| Compound | Symmetry | Case | Theory | Remark | Result |
|---|---|---|---|---|---|
| Cd6TeS3Se2 | Cm | -1% biaxial strain in the (001) plane | MACE-MPA-0 (machine-learned potential) | - | E$_{strain}$ 1.012 meV per atom; mean in-plane stress σ$_{∥}$ (positive = tensile) -0.557 GPa |
| RbCdSb | P4/nmm | - | optB88-vdW | - | lowest optical phonon frequency at Γ (imaginary shown as negative) 39.60 cm^-1 |
| In6P5As | Cm | - | HSE06@PBE | - | calculated lowest direct bandgap 0.894 eV |
| cubic NbLi$_{3}$S$_{4}$ | P$\bar{4}$3m, #215 | - | PBEsol | - | enthalpy of formation -1.1 eV/atom |
| Mn4Te3Se | Pm-3m | - | LDA | not the ground state | calculated band gap 0.0 eV |
| trigonal Pb$_{6}$C$_{5}$Ge | P3m1, #156 | at 4.5 GPa | AM05 | doubtful | DOS within ~0.4 eV of E$_{F}$ 0.193 states/eV per atom |
| trigonal Sn$_{2}$GeTe$_{3}$ | P$\bar{3}$m1, #164 | - | MS2 | - | volume per atom 29 A^3/atom |
| Mn6AuAlC2 | P4/mmm | - | PBE | doubtful: it includes the strain energy of another functional's geometry | enthalpy of formation -0.1 eV/atom |